When SrMg2Ag3 in Cmcm is calculated with r2SCAN, the absorption of a small sphere in water (400 to 700 nm) is 26 μm²/μm³ and the absorption of a small sphere in water (700 to 1350 nm) is 2.9 μm²/μm³.
We ran r2SCAN on Sn6FeSc2 in Cmmm and found that its mean Bader charge (Sc) is 1.44 e, its mean Bader charge (Fe) is -0.07 e and its mean Bader charge (Sn) is -0.47 e.
We ran r2SCAN+rVV10 on C14H10CdN6S2 in P-1 and found that its field gradient Vzz (Cd) is 9.42 ×10²¹ V/m², its field gradient's asymmetry (Cd) is 0.30, its field gradient Vzz (S) is 21.6 ×10²¹ V/m², its field gradient's asymmetry (S) is 0.22, its quadrupole coupling size (S) is 36.2 MHz and its highest NQR line (S) is 18.2 MHz.
When ScSrTlBr6 in P-31c is calculated with r2SCAN+rVV10, the volume is 35.4 Å³ per atom.
When Mg3Ir2In2 in R-3m is calculated with r2SCAN, the field gradient Vzz (In) is 18.4 ×10²¹ V/m², the field gradient's asymmetry (In) is 0.00, the quadrupole coupling size (In) is 343 MHz and the highest NQR line (In) is 57.1 MHz.
We ran r2SCAN on SnRhCa in P4/nmm and found that its nearest neighbours (Rh–Sn) is 2.67 Å and its nearest neighbours (Ca–Rh) is 3.11 Å.
We ran r2SCAN on In2Pt3RhY2 in P3m1 and found that its colour CIELAB (L*) is 78, its colour CIELAB (a*) is -1, its colour CIELAB (b*) is 5 and its colour CIELAB (C*) is 5.
We ran r2SCAN on GaRu5Sc2B2 in P4/mbm and found that its interband ε2 (3 eV) is 18 and its interband ε2 (5 eV) is 11.